Relaxed structures from a DFT study of these cases:
- a 2-atom Zn cluster on α-cristobalite SiO2(101) with 2.4 OSiMe3 and 2.4 OH per nm²
- a single Zn adatom on α-cristobalite SiO2(101) with 2.4 OSiMe3 and 2.4 OH per nm²
- a 3-atom Zn cluster on α-cristobalite SiO2(101) with 2.4 OSiMe3 and 2.4 OH per nm²
- a 4-atom Zn cluster on α-cristobalite SiO2(101) with 2.4 OSiMe3 and 2.4 OH per nm²
- a 5-atom Zn cluster on α-cristobalite SiO2(101) with 2.4 OSiMe3 and 2.4 OH per nm²
- a 6-atom Zn cluster on α-cristobalite SiO2(101) with 2.4 OSiMe3 and 2.4 OH per nm²

They can include metastable forms and reference structures, such as a clean host or a free molecule. Learned potentials proposed many of the starting structures, and made any amorphous part.

A slab (C12H48O64Si36Zn), relaxed in r2SCAN+rVV10 with the first 40 atoms held:
161
Lattice="12.8567 0 0 -2.0524 12.6918 0 0 0 30.6" pbc="T T F"
H 7.08 2.814 2
H 3.353 5.987 2
H -0.375 9.16 2
H 8.755 12.333 2
H 1.73 0.184 2.474
H 10.859 3.357 2.474
H 7.132 6.53 2.474
H 3.405 9.703 2.474
O 5.86 1.102 3.332
O 2.133 4.275 3.332
O 11.262 7.448 3.332
O 7.535 10.621 3.332
Si 6.589 2.542 3.355
Si 2.862 5.715 3.355
Si -0.866 8.888 3.355
Si 8.264 12.061 3.355
Si 2.254 0.294 3.843
O 9.266 0.518 3.774
Si 11.383 3.467 3.843
O 5.539 3.691 3.774
Si 7.656 6.64 3.843
O 1.812 6.864 3.774
Si 3.929 9.813 3.843
O 10.942 10.037 3.774
O 0 2.816 3.898
O 9.129 5.989 3.898
O 5.402 9.162 3.898
O 1.675 12.335 3.898
Si 5.232 0.017 4.345
O 2.383 1.84 4.29
Si 1.505 3.19 4.345
O 11.512 5.013 4.29
Si 10.634 6.363 4.345
O 7.785 8.186 4.29
Si 6.907 9.536 4.345
O 4.058 11.358 4.29
O 7.806 2.577 4.414
O 4.078 5.75 4.414
O 0.351 8.923 4.414
O 9.48 12.096 4.414
Si 9.103 1.722 4.834
Si 5.377 4.891 4.848
Si 1.648 8.068 4.841
O 10.41 2.671 4.867
O 6.681 5.846 4.867
O 2.957 9.016 4.866
Si 10.778 11.235 4.854
O -0.774 12.191 4.866
O 5.279 0.636 5.835
O 1.53 3.808 5.846
O 10.672 7.002 5.829
O 6.934 10.153 5.846
O 8.874 1.118 6.307
O 5.187 4.295 6.337
O 1.43 7.484 6.325
O 10.591 10.638 6.344
O 9.611 5.077 7.227
Si 4.848 0.196 7.326
O 0.495 1.895 7.291
Si 10.252 6.56 7.323
O 5.881 8.234 7.27
Si 6.514 9.719 7.345
O 2.133 11.414 7.254
Si 1.129 3.38 7.353
O 11.102 0.573 7.624
Si 9.606 1.161 7.74
O 7.38 3.769 7.746
O 3.638 6.934 7.666
Si 5.868 4.327 7.804
Si 2.141 7.525 7.772
O -0.1 10.106 7.791
Si -1.611 10.672 7.826
O 3.741 1.227 7.886
O 9.146 7.576 7.911
O 0.026 4.388 7.972
O 5.407 10.732 7.951
O 6.127 0.251 8.305
Si 12.55 0.888 8.272
O 9.706 2.673 8.309
O 2.419 3.439 8.323
Si 8.885 4.064 8.262
O 11.543 6.609 8.286
Si 5.105 7.23 8.275
O 7.784 9.77 8.338
Si 1.401 10.424 8.31
O 5.92 5.84 8.388
O 2.22 9.03 8.368
O -1.548 12.189 8.396
O 8.742 0.248 8.739
O 5.002 3.394 8.79
O 1.286 6.598 8.768
O 10.358 9.756 8.814
Si 3.641 2.52 8.852
Si -0.08 5.739 8.861
Si 9.007 8.866 8.884
Si 5.327 12.078 8.852
O 12.432 1.489 9.776
O 8.941 4.649 9.772
O 5.041 7.83 9.782
O 1.444 11.04 9.81
H 12.051 2.365 9.894
H 4.64 8.695 9.911
H 8.418 5.426 9.986
H 1.07 11.914 9.967
O 3.387 2.004 10.352
O -0.308 5.383 10.411
O 8.737 8.372 10.381
O 5.143 11.721 10.407
H -0.011 8.484 10.565
H 7.666 2.176 10.651
H 11.137 8.163 10.874
H 5.979 1.757 10.953
H 3.832 4.969 11.195
H 6.779 6.076 11.178
H 9.897 0.363 11.259
C -0.72 8.085 11.297
H 6.395 9.896 11.287
C 6.985 1.716 11.372
H 0.909 3.603 11.401
H 5.215 4.012 11.725
H 2.195 6.78 11.656
Zn -1.642 11.729 11.719
Si -0.236 6.353 11.771
Si 5.458 12.66 11.756
Si 3.164 2.665 11.867
C 4.166 4.235 11.933
Si 8.03 8.106 11.857
H 0.829 1.956 12.033
H 8.287 5.598 12.008
C 7.479 6.33 11.981
C 1.345 2.916 12.127
C 6.538 9.188 12.103
C 7.286 12.684 12.122
H 5.631 8.587 12.182
H -0.674 8.743 12.169
H 7.007 2.337 12.272
C 1.499 6.454 12.433
H 7.692 11.708 12.388
H 10.465 5.48 12.608
H 1.863 5.513 12.842
H 3.421 11.798 12.836
H 3.337 0.452 12.947
H 4.111 4.71 12.915
H 6.918 6.218 12.915
H 9.538 0.672 12.955
C 11.484 5.533 12.994
H 6.647 9.759 13.026
C 3.761 1.443 13.131
H 4.845 1.352 13.147
H 1.149 3.304 13.13
H 9.604 9.54 13.11
C 4.466 11.903 13.134
H 11.821 4.509 13.172
H 1.528 7.201 13.232
H 10.142 7.861 13.167
C 9.264 8.503 13.19
H 4.838 10.91 13.382
H 11.462 6.051 13.955
H 4.499 12.512 14.04
H 3.435 1.756 14.127
H 8.785 8.385 14.166

A slab (C12H48O64Si36Zn), relaxed in r2SCAN+rVV10 with the first 40 atoms held:
161
Lattice="12.8567 0 0 -2.0524 12.6918 0 0 0 30.6" pbc="T T F"
H 7.08 2.814 2
H 3.353 5.987 2
H -0.375 9.16 2
H 8.755 12.333 2
H 1.73 0.184 2.474
H 10.859 3.357 2.474
H 7.132 6.53 2.474
H 3.405 9.703 2.474
O 5.86 1.102 3.332
O 2.133 4.275 3.332
O 11.262 7.448 3.332
O 7.535 10.621 3.332
Si 6.589 2.542 3.355
Si 2.862 5.715 3.355
Si -0.866 8.888 3.355
Si 8.264 12.061 3.355
Si 2.254 0.294 3.843
O 9.266 0.518 3.774
Si 11.383 3.467 3.843
O 5.539 3.691 3.774
Si 7.656 6.64 3.843
O 1.812 6.864 3.774
Si 3.929 9.813 3.843
O 10.942 10.037 3.774
O 0 2.816 3.898
O 9.129 5.989 3.898
O 5.402 9.162 3.898
O 1.675 12.335 3.898
Si 5.232 0.017 4.345
O 2.383 1.84 4.29
Si 1.505 3.19 4.345
O 11.512 5.013 4.29
Si 10.634 6.363 4.345
O 7.785 8.186 4.29
Si 6.907 9.536 4.345
O 4.058 11.358 4.29
O 7.806 2.577 4.414
O 4.078 5.75 4.414
O 0.351 8.923 4.414
O 9.48 12.096 4.414
Si 9.103 1.722 4.835
Si 5.377 4.891 4.848
Si 1.648 8.068 4.84
O 10.41 2.671 4.867
O 6.681 5.845 4.867
O 2.957 9.016 4.866
Si 10.778 11.235 4.854
O -0.774 12.191 4.866
O 5.28 0.636 5.836
O 1.527 3.808 5.847
O 10.671 7.003 5.829
O 6.936 10.153 5.846
O 8.877 1.118 6.308
O 5.184 4.294 6.335
O 1.432 7.482 6.325
O 10.593 10.638 6.345
O 9.616 5.075 7.228
Si 4.85 0.192 7.326
O 0.499 1.893 7.292
Si 10.255 6.558 7.323
O 5.888 8.23 7.269
Si 6.518 9.716 7.344
O 2.135 11.411 7.251
Si 1.132 3.378 7.355
O 11.104 0.574 7.628
Si 9.607 1.159 7.742
O 7.383 3.766 7.732
O 3.643 6.933 7.662
Si 5.871 4.324 7.799
Si 2.146 7.523 7.77
O -0.098 10.105 7.791
Si -1.609 10.671 7.826
O 3.743 1.221 7.89
O 9.149 7.572 7.917
O 5.409 10.727 7.948
O 0.029 4.382 7.983
O 6.129 0.246 8.306
Si 12.553 0.887 8.274
O 9.704 2.671 8.313
O 2.425 3.437 8.32
Si 8.884 4.061 8.259
O 11.55 6.609 8.281
Si 5.11 7.226 8.273
O 7.787 9.769 8.336
Si 1.404 10.421 8.308
O 5.924 5.835 8.386
O 2.223 9.027 8.366
O -1.545 12.188 8.397
O 8.744 0.243 8.739
O 5.009 3.388 8.787
O 1.293 6.593 8.765
O 10.36 9.755 8.814
Si 3.646 2.518 8.852
Si -0.075 5.739 8.863
Si 9.01 8.865 8.886
Si 5.329 12.071 8.851
O 12.439 1.489 9.778
O 8.927 4.648 9.768
O 5.045 7.824 9.78
O 1.449 11.038 9.808
H 12.06 2.366 9.896
H 4.652 8.693 9.911
H 8.411 5.433 9.973
H 1.067 11.907 9.968
O 3.393 2.008 10.354
O -0.306 5.399 10.416
O 8.736 8.375 10.384
O 5.147 11.707 10.405
H -0.003 8.505 10.517
H 7.693 2.163 10.674
H 11.155 8.185 10.871
H 6 1.748 10.952
H 3.886 4.968 11.191
H 9.903 0.33 11.274
H 6.824 6.054 11.264
C -0.692 8.115 11.272
H 6.381 9.875 11.319
C 7.002 1.699 11.383
H 0.937 3.639 11.403
H 2.233 6.797 11.568
H 5.252 3.992 11.733
Zn -1.611 11.766 11.719
Si -0.196 6.391 11.76
Si 5.461 12.638 11.759
Si 3.182 2.674 11.868
C 4.205 4.231 11.933
Si 8.056 8.115 11.872
H 0.838 1.996 12.041
H 8.381 5.614 12.017
C 7.556 6.327 12.031
C 1.366 2.949 12.13
H -0.627 8.787 12.132
C 6.533 9.153 12.121
C 7.288 12.645 12.132
H 5.642 8.525 12.176
H 7.014 2.312 12.288
C 1.557 6.496 12.373
H 7.685 11.662 12.387
H 10.524 5.548 12.679
H 1.925 5.563 12.795
H 3.411 11.792 12.825
H 4.151 4.71 12.914
H 3.32 0.464 12.959
H 9.544 0.622 12.974
C 11.556 5.602 13.03
H 7.046 6.206 12.991
H 4.848 1.335 13.139
C 3.765 1.447 13.133
H 1.177 3.343 13.132
H 9.609 9.612 13.08
H 6.616 9.706 13.058
C 4.456 11.88 13.127
H 11.89 4.58 13.223
H 1.614 7.263 13.151
H 10.19 7.949 13.159
C 9.296 8.568 13.182
H 4.814 10.879 13.365
H 11.566 6.143 13.979
H 4.494 12.479 14.04
H 3.456 1.771 14.131
H 8.833 8.456 14.166

A slab (C12H48O64Si36Zn), relaxed in PBEsol with the first 40 atoms held:
161
Lattice="12.8567 0 0 -2.0524 12.6918 0 0 0 30.6" pbc="T T F"
H 7.08 2.814 2
H 3.353 5.987 2
H -0.375 9.16 2
H 8.755 12.333 2
H 1.73 0.184 2.474
H 10.859 3.357 2.474
H 7.132 6.53 2.474
H 3.405 9.703 2.474
O 5.86 1.102 3.332
O 2.133 4.275 3.332
O 11.262 7.448 3.332
O 7.535 10.621 3.332
Si 6.589 2.542 3.355
Si 2.862 5.715 3.355
Si -0.866 8.888 3.355
Si 8.264 12.061 3.355
Si 2.254 0.294 3.843
O 9.266 0.518 3.774
Si 11.383 3.467 3.843
O 5.539 3.691 3.774
Si 7.656 6.64 3.843
O 1.812 6.864 3.774
Si 3.929 9.813 3.843
O 10.942 10.037 3.774
O 0 2.816 3.898
O 9.129 5.989 3.898
O 5.402 9.162 3.898
O 1.675 12.335 3.898
Si 5.232 0.017 4.345
O 2.383 1.84 4.29
Si 1.505 3.19 4.345
O 11.512 5.013 4.29
Si 10.634 6.363 4.345
O 7.785 8.186 4.29
Si 6.907 9.536 4.345
O 4.058 11.358 4.29
O 7.806 2.577 4.414
O 4.078 5.75 4.414
O 0.351 8.923 4.414
O 9.48 12.096 4.414
Si 9.105 1.72 4.847
Si 1.65 8.068 4.849
O 10.416 2.671 4.884
Si 5.379 4.89 4.861
O 6.688 5.846 4.882
O 2.963 9.016 4.882
Si 10.78 11.234 4.866
O -0.768 12.192 4.882
O 10.678 6.99 5.844
O 5.291 0.629 5.85
O 1.52 3.798 5.863
O 6.949 10.147 5.857
O 8.865 1.12 6.329
O 1.41 7.491 6.341
O 5.179 4.299 6.358
O 10.587 10.642 6.366
O 0.508 1.876 7.33
O 9.644 5.048 7.266
Si 10.278 6.54 7.35
O 5.919 8.203 7.279
O 2.151 11.394 7.263
Si 4.871 0.179 7.35
Si 1.143 3.366 7.385
Si 6.541 9.697 7.363
O 11.104 0.564 7.635
O 3.648 6.936 7.626
O 7.386 3.775 7.747
Si 9.602 1.151 7.769
Si 5.868 4.329 7.83
Si 2.15 7.525 7.781
O -0.091 10.101 7.798
O 3.759 1.203 7.933
Si -1.607 10.669 7.851
O 0.038 4.364 8.041
O 9.159 7.546 7.951
O 5.419 10.699 7.975
O 6.147 0.224 8.348
Si 12.544 0.881 8.317
O 2.446 3.431 8.345
Si 8.884 4.057 8.306
O 11.573 6.607 8.317
Si 5.099 7.23 8.29
Si 1.408 10.422 8.336
O 9.698 2.656 8.372
O 5.907 5.834 8.447
O 2.23 9.023 8.41
O 7.809 9.757 8.367
O -1.55 12.179 8.455
O 8.761 0.221 8.784
O 5.029 3.378 8.834
O 1.325 6.582 8.796
Si 3.661 2.506 8.898
Si -0.053 5.735 8.915
Si 9.029 8.843 8.926
O 10.385 9.733 8.853
Si 5.346 12.038 8.897
O 12.403 1.48 9.826
O 8.913 4.627 9.828
O 4.974 7.854 9.788
O 1.443 11.044 9.841
H 12.011 2.366 9.915
H 4.595 8.747 9.862
H 8.464 5.468 10.017
H 1.091 11.943 9.97
O 3.404 1.996 10.404
O 8.765 8.348 10.431
O -0.273 5.424 10.486
O 5.169 11.64 10.451
H 0.187 8.573 10.615
H 7.715 2.106 10.915
H 11.321 8.257 10.942
H 6.005 1.659 11.136
H 9.938 0.15 11.407
C -0.521 8.17 11.357
H 0.985 3.667 11.516
H 2.4 6.721 11.487
C 7.009 1.587 11.583
H 4.062 4.815 11.61
H 6.412 9.825 11.594
H 7.119 5.889 11.651
Si -0.045 6.431 11.82
Zn -1.547 11.794 11.843
Si 5.47 12.509 11.862
H 0.76 1.973 12.019
Si 3.156 2.513 11.98
Si 8.191 8.113 11.98
H 5.726 8.239 12.001
H 8.838 5.665 12.112
C 1.349 2.888 12.203
H 5.32 3.69 12.18
H -0.459 8.829 12.24
C 6.544 8.938 12.231
C 4.264 3.979 12.298
C 7.943 6.285 12.271
C 1.746 6.46 12.334
C 7.293 12.484 12.264
H 7.002 2.136 12.539
H 7.661 11.487 12.547
H 3.072 0.178 12.8
H 2.084 5.502 12.751
H 3.415 11.551 12.872
H 10.696 5.74 12.957
H 9.652 9.867 12.979
H 9.541 0.473 13.109
H 4.68 0.893 13.115
C 3.6 1.099 13.103
H 1.881 7.234 13.109
H 1.153 3.215 13.238
C 11.771 5.707 13.187
H 10.371 8.254 13.203
C 9.421 8.807 13.198
C 4.462 11.674 13.188
H 4.127 4.354 13.326
H 12.049 4.653 13.349
H 7.633 6.15 13.322
H 6.455 9.251 13.285
H 4.865 10.674 13.406
H 3.287 1.328 14.135
H -0.92 6.25 14.133
H 4.472 12.257 14.124
H 8.993 8.758 14.213

A slab (C12H48O64Si36Zn), relaxed in rev-vdW-DF2 with the first 40 atoms held:
161
Lattice="12.8567 0 0 -2.0524 12.6918 0 0 0 30.6" pbc="T T F"
H 7.08 2.814 2
H 3.353 5.987 2
H -0.375 9.16 2
H 8.755 12.333 2
H 1.73 0.184 2.474
H 10.859 3.357 2.474
H 7.132 6.53 2.474
H 3.405 9.703 2.474
O 5.86 1.102 3.332
O 2.133 4.275 3.332
O 11.262 7.448 3.332
O 7.535 10.621 3.332
Si 6.589 2.542 3.355
Si 2.862 5.715 3.355
Si -0.866 8.888 3.355
Si 8.264 12.061 3.355
Si 2.254 0.294 3.843
O 9.266 0.518 3.774
Si 11.383 3.467 3.843
O 5.539 3.691 3.774
Si 7.656 6.64 3.843
O 1.812 6.864 3.774
Si 3.929 9.813 3.843
O 10.942 10.037 3.774
O 0 2.816 3.898
O 9.129 5.989 3.898
O 5.402 9.162 3.898
O 1.675 12.335 3.898
Si 5.232 0.017 4.345
O 2.383 1.84 4.29
Si 1.505 3.19 4.345
O 11.512 5.013 4.29
Si 10.634 6.363 4.345
O 7.785 8.186 4.29
Si 6.907 9.536 4.345
O 4.058 11.358 4.29
O 7.806 2.577 4.414
O 4.078 5.75 4.414
O 0.351 8.923 4.414
O 9.48 12.096 4.414
Si 9.103 1.718 4.852
O 10.418 2.671 4.893
Si 5.378 4.888 4.866
O 6.689 5.846 4.893
Si 1.649 8.065 4.857
O 2.965 9.016 4.893
Si 10.779 11.23 4.874
O -0.767 12.192 4.892
O 5.284 0.64 5.848
O 10.675 7.009 5.839
O 1.526 3.812 5.86
O 6.937 10.156 5.86
O 8.859 1.102 6.328
O 1.406 7.47 6.345
O 5.178 4.279 6.36
O 10.586 10.623 6.372
O 9.593 5.078 7.242
Si 4.826 0.205 7.343
O 0.473 1.891 7.312
Si 10.233 6.572 7.34
O 5.859 8.231 7.285
O 2.105 11.415 7.268
Si 1.105 3.387 7.375
Si 6.492 9.727 7.365
O 11.096 0.521 7.651
O 3.628 6.881 7.667
Si 9.602 1.142 7.768
O 7.38 3.725 7.777
Si 5.868 4.313 7.835
Si 2.136 7.508 7.794
O -0.106 10.059 7.843
O 3.702 1.244 7.885
O 9.106 7.591 7.915
Si -1.617 10.658 7.867
O -0.016 4.398 7.989
O 5.364 10.745 7.954
Si 12.543 0.875 8.313
O 9.739 2.664 8.335
Si 8.89 4.05 8.293
O 11.512 6.636 8.336
Si 5.091 7.213 8.298
Si 1.404 10.411 8.348
O 6.09 0.271 8.362
O 2.386 3.461 8.374
O 5.946 5.835 8.421
O 2.255 9.021 8.391
O 7.745 9.788 8.396
O -1.521 12.184 8.438
O 8.723 0.253 8.791
O 4.988 3.397 8.843
O 1.273 6.602 8.816
Si 3.615 2.523 8.889
Si -0.107 5.745 8.905
Si 8.974 8.864 8.929
O 10.333 9.76 8.873
Si 5.296 12.078 8.893
O 12.408 1.484 9.824
O 8.951 4.63 9.816
O 4.988 7.813 9.814
H 11.98 2.352 9.923
H 4.541 8.669 9.926
O 1.463 11.023 9.861
H 8.447 5.435 10.021
H 1.089 11.907 10.02
O 3.37 1.979 10.392
O 8.706 8.329 10.425
O -0.327 5.388 10.468
O 5.122 11.696 10.455
H 0.028 8.53 10.619
H 7.763 2.182 10.798
H 11.161 8.203 10.913
H 6.045 1.774 11.01
H 9.934 0.226 11.3
H 3.891 4.948 11.302
C -0.692 8.125 11.348
H 6.844 5.963 11.376
H 6.316 9.833 11.396
C 7.039 1.703 11.475
H 0.908 3.624 11.454
H 2.247 6.75 11.62
H 5.254 3.944 11.845
Si -0.204 6.387 11.824
Si 5.472 12.62 11.826
Si 3.154 2.634 11.928
Si 8.029 8.085 11.937
C 4.198 4.186 12.035
Zn -1.557 11.768 12.017
H 0.79 1.971 12.094
H 8.437 5.583 12.117
C 7.586 6.276 12.13
C 1.332 2.925 12.186
H 5.587 8.421 12.185
H -0.652 8.783 12.23
C 6.467 9.079 12.178
C 7.312 12.584 12.181
H 7.028 2.293 12.406
C 1.56 6.486 12.439
H 7.681 11.591 12.471
H 10.51 5.527 12.754
H 1.917 5.562 12.906
H 3.418 11.738 12.903
H 3.297 0.377 12.954
H 9.594 0.588 13.005
H 4.13 4.642 13.035
C 11.549 5.588 13.105
H 7.091 6.159 13.11
H 6.516 9.595 13.147
H 9.568 9.654 13.099
H 4.809 1.279 13.223
C 3.718 1.369 13.179
H 1.148 3.321 13.197
H 1.622 7.29 13.191
C 9.264 8.605 13.242
C 4.466 11.863 13.209
H 11.891 4.561 13.307
H 10.17 7.99 13.26
H 4.853 10.873 13.481
H 11.562 6.142 14.056
H 4.487 12.495 14.11
H 3.361 1.656 14.181
H 8.784 8.53 14.231

A slab (C12H48O64Si36Zn2), relaxed in r2SCAN+rVV10 with the first 40 atoms held:
162
Lattice="12.8567 0 0 -2.0524 12.6918 0 0 0 30.6" pbc="T T F"
H 7.08 2.814 2
H 3.353 5.987 2
H -0.375 9.16 2
H 8.755 12.333 2
H 1.73 0.184 2.474
H 10.859 3.357 2.474
H 7.132 6.53 2.474
H 3.405 9.703 2.474
O 5.86 1.102 3.332
O 2.133 4.275 3.332
O 11.262 7.448 3.332
O 7.535 10.621 3.332
Si 6.589 2.542 3.355
Si 2.862 5.715 3.355
Si -0.866 8.888 3.355
Si 8.264 12.061 3.355
Si 2.254 0.294 3.843
O 9.266 0.518 3.774
Si 11.383 3.467 3.843
O 5.539 3.691 3.774
Si 7.656 6.64 3.843
O 1.812 6.864 3.774
Si 3.929 9.813 3.843
O 10.942 10.037 3.774
O 0 2.816 3.898
O 9.129 5.989 3.898
O 5.402 9.162 3.898
O 1.675 12.335 3.898
Si 5.232 0.017 4.345
O 2.383 1.84 4.29
Si 1.505 3.19 4.345
O 11.512 5.013 4.29
Si 10.634 6.363 4.345
O 7.785 8.186 4.29
Si 6.907 9.536 4.345
O 4.058 11.358 4.29
O 7.806 2.577 4.414
O 4.078 5.75 4.414
O 0.351 8.923 4.414
O 9.48 12.096 4.414
Si 9.103 1.722 4.834
Si 5.377 4.892 4.847
Si 1.648 8.069 4.839
O 10.409 2.671 4.866
O 6.681 5.846 4.865
O 2.956 9.016 4.864
Si 10.779 11.236 4.853
O -0.775 12.192 4.865
O 5.281 0.637 5.835
O 1.526 3.807 5.847
O 10.67 7.002 5.828
O 6.938 10.152 5.845
O 8.877 1.12 6.308
O 5.187 4.296 6.335
O 1.433 7.483 6.323
O 10.596 10.64 6.344
O 9.622 5.079 7.238
Si 4.856 0.197 7.327
O 0.501 1.9 7.304
Si 10.262 6.562 7.325
O 5.893 8.234 7.275
Si 6.524 9.719 7.345
O 2.141 11.416 7.253
Si 1.137 3.383 7.358
O 11.103 0.58 7.627
Si 9.606 1.163 7.741
O 7.385 3.775 7.733
O 3.645 6.938 7.657
Si 5.873 4.33 7.799
Si 2.149 7.526 7.766
O -0.094 10.114 7.793
Si -1.605 10.676 7.825
O 3.751 1.224 7.893
O 9.157 7.574 7.92
O 5.417 10.73 7.95
O 0.038 4.388 7.99
O 6.137 0.248 8.304
Si 12.551 0.89 8.275
O 9.702 2.673 8.315
O 2.433 3.44 8.318
Si 8.884 4.064 8.262
O 11.558 6.614 8.28
Si 5.109 7.229 8.273
O 7.795 9.771 8.334
Si 1.409 10.424 8.306
O 5.923 5.84 8.386
O 2.227 9.03 8.361
O -1.547 12.193 8.395
O 8.748 0.247 8.742
O 5.014 3.393 8.787
O 1.3 6.599 8.765
O 10.366 9.759 8.812
Si 3.653 2.522 8.852
Si -0.069 5.747 8.865
Si 9.017 8.87 8.885
Si 5.334 12.074 8.851
O 12.43 1.481 9.783
O 8.926 4.644 9.774
O 5.039 7.824 9.78
O 1.463 11.034 9.808
H 12.048 2.357 9.902
H 4.638 8.689 9.911
H 8.425 5.438 9.98
H 1.066 11.895 9.976
O 3.399 2.015 10.354
O -0.302 5.414 10.419
O 8.745 8.383 10.384
O 5.149 11.709 10.403
H 0.014 8.52 10.522
H 7.679 2.161 10.685
H 11.171 8.206 10.88
H 5.986 1.747 10.961
H 3.898 4.973 11.212
H 9.893 0.332 11.307
H 6.853 6.066 11.312
C -0.675 8.131 11.278
H 6.396 9.89 11.326
C 6.987 1.696 11.392
H 0.947 3.658 11.378
H 2.249 6.793 11.561
H 5.258 3.989 11.75
Zn -1.568 11.79 11.694
Si -0.184 6.405 11.761
Si 5.444 12.635 11.763
Si 3.182 2.68 11.867
C 4.212 4.229 11.949
Si 8.077 8.139 11.879
H 0.834 2.017 12.014
H 8.428 5.642 12.032
C 1.365 2.967 12.111
C 7.599 6.349 12.063
H 5.657 8.521 12.15
H -0.604 8.8 12.139
C 6.541 9.158 12.12
C 7.267 12.65 12.159
H 6.999 2.306 12.299
C 1.572 6.503 12.368
H 7.665 11.672 12.432
H 10.537 5.579 12.698
H 1.933 5.572 12.799
H 3.388 11.782 12.808
H 4.156 4.699 12.933
H 3.284 0.465 12.955
H 9.5 0.636 12.998
C 11.572 5.624 13.04
H 7.111 6.228 13.034
H 9.637 9.667 13.038
C 3.737 1.444 13.136
H 1.166 3.363 13.11
H 1.634 7.276 13.139
H 6.602 9.697 13.067
C 4.431 11.868 13.118
H 4.818 1.32 13.154
H 11.898 4.599 13.231
H 10.207 8.004 13.178
C 9.317 8.63 13.176
H 4.788 10.865 13.351
H 11.595 6.166 13.987
H 4.463 12.46 14.036
H 3.42 1.771 14.13
H 8.851 8.556 14.162
Zn 12.469 0.284 14.284

A slab (C12H48O64Si36Zn2), relaxed in r2SCAN+rVV10 with the first 40 atoms held:
162
Lattice="12.8567 0 0 -2.0524 12.6918 0 0 0 30.6" pbc="T T F"
H 7.08 2.814 2
H 3.353 5.987 2
H -0.375 9.16 2
H 8.755 12.333 2
H 1.73 0.184 2.474
H 10.859 3.357 2.474
H 7.132 6.53 2.474
H 3.405 9.703 2.474
O 5.86 1.102 3.332
O 2.133 4.275 3.332
O 11.262 7.448 3.332
O 7.535 10.621 3.332
Si 6.589 2.542 3.355
Si 2.862 5.715 3.355
Si -0.866 8.888 3.355
Si 8.264 12.061 3.355
Si 2.254 0.294 3.843
O 9.266 0.518 3.774
Si 11.383 3.467 3.843
O 5.539 3.691 3.774
Si 7.656 6.64 3.843
O 1.812 6.864 3.774
Si 3.929 9.813 3.843
O 10.942 10.037 3.774
O 0 2.816 3.898
O 9.129 5.989 3.898
O 5.402 9.162 3.898
O 1.675 12.335 3.898
Si 5.232 0.017 4.345
O 2.383 1.84 4.29
Si 1.505 3.19 4.345
O 11.512 5.013 4.29
Si 10.634 6.363 4.345
O 7.785 8.186 4.29
Si 6.907 9.536 4.345
O 4.058 11.358 4.29
O 7.806 2.577 4.414
O 4.078 5.75 4.414
O 0.351 8.923 4.414
O 9.48 12.096 4.414
Si 9.104 1.723 4.834
Si 5.377 4.892 4.846
Si 1.649 8.068 4.842
O 10.411 2.671 4.866
O 6.681 5.845 4.866
O 2.957 9.015 4.866
Si 10.778 11.235 4.854
O -0.773 12.189 4.866
O 5.274 0.634 5.837
O 1.542 3.804 5.847
O 10.672 7.002 5.83
O 6.921 10.15 5.848
O 8.881 1.125 6.309
O 5.182 4.295 6.332
O 1.434 7.486 6.329
O 10.588 10.636 6.343
O 9.639 5.048 7.209
O 2.172 11.371 7.243
Si 4.867 0.162 7.325
O 0.536 1.855 7.267
Si 1.155 3.344 7.348
Si 10.271 6.533 7.321
O 5.913 8.202 7.273
Si 6.528 9.695 7.349
O 11.121 0.59 7.615
Si 9.618 1.154 7.74
O 7.391 3.77 7.71
O 3.649 6.941 7.661
Si 5.874 4.308 7.792
Si 2.144 7.507 7.777
O -0.091 10.103 7.764
Si -1.605 10.659 7.821
O 3.748 1.16 7.922
O 9.165 7.532 7.94
O 0.041 4.334 7.977
O 5.419 10.684 7.993
Si 8.888 4.058 8.25
O 6.157 0.223 8.287
Si 12.572 0.879 8.268
O 9.69 2.658 8.337
O 2.447 3.398 8.315
O 11.572 6.569 8.271
Si 5.116 7.214 8.28
O 7.817 9.753 8.312
Si 1.405 10.408 8.302
O 5.908 5.811 8.403
O 2.196 9.002 8.403
O -1.551 12.169 8.406
O 8.772 0.206 8.72
O 5.031 3.338 8.761
O 1.308 6.546 8.757
O 10.382 9.721 8.806
Si 3.664 2.479 8.856
Si -0.061 5.691 8.855
Si 9.024 8.845 8.884
Si 5.349 12.055 8.859
O 8.921 4.678 9.747
O 12.473 1.507 9.759
O 5.055 7.82 9.783
O 1.424 11.059 9.791
H 12.092 2.385 9.866
H 8.428 5.487 9.913
H 4.674 8.695 9.907
H 1.138 11.974 9.894
O 3.424 1.996 10.37
O -0.294 5.328 10.402
O 8.727 8.374 10.383
O 5.164 11.751 10.424
H 7.75 2.188 10.519
H -0.114 8.415 10.482
H 11.05 8.039 10.822
H 6.068 1.829 10.917
H 3.718 5.037 10.949
H 9.982 0.414 11.206
C -0.801 8.012 11.234
C 7.092 1.782 11.292
H 6.769 6.104 11.251
H 6.4 9.923 11.301
H 0.9 3.548 11.415
H 5.176 4.192 11.47
Si 7.59 0.04 11.731
C 4.131 4.386 11.723
H 2.154 6.824 11.666
Si 3.22 2.764 11.841
Si -0.262 6.311 11.755
Zn -1.446 11.648 11.765
Si 8.037 8.133 11.873
H 8.315 5.628 11.998
C 7.503 6.355 12.022
C 9.425 0.022 12.06
H 0.939 1.922 12.096
C 1.397 2.913 12.149
H -0.772 8.695 12.088
C 6.539 9.21 12.113
H 7.17 2.448 12.156
H 5.634 8.605 12.182
H 7.762 11.719 12.284
C 1.46 6.477 12.435
H 10.444 5.438 12.608
H 4.112 4.941 12.663
H 9.648 0.663 12.918
H 1.851 5.553 12.856
H 3.504 11.991 12.902
C 11.468 5.49 12.983
H 6.993 6.234 12.983
H 6.637 9.777 13.04
H 5.031 1.647 13.135
H 1.202 3.319 13.145
H 9.657 9.581 13.052
Zn 0.922 10.579 13.059
H 3.542 0.694 13.162
C 3.946 1.711 13.186
H 11.805 4.466 13.163
H 1.45 7.231 13.228
H 10.145 7.89 13.191
C 9.287 8.559 13.184
C 4.563 12.057 13.161
H 4.893 11.052 13.425
H 11.457 6.012 13.943
H 4.651 12.687 14.049
H 3.682 2.14 14.157
H 8.81 8.504 14.166
